MnGeTe2 [Pmmm] / DFT-HSE06 / largest spin moment on one atom 4.403 μB
InAlAsBi [R3m] / SevenNet-l3i5 (machine-learned potential) / formation energy -0.10 eV per atom
MoSSe [P-6m2, #187], ordering with P-6m2 symmetry, 30% of pairs unlike / PET-OMat-S+D3(BJ) (machine-learned potential) / energy relative to the P-6m2 order with 35% unlike pairs 3.146 meV/atom
wurtzite zinc(II) oxide [P63mc, #186] / DFT-r2SCAN / calculated band gap 1.22 eV; vs measured: band gap = 3.35 eV (300 K)